1. Cr2Br5 (C2/c): MACE-MPA-0 (machine-learned potential) (remark: without LO-TO splitting) top optical phonon 238 cm-1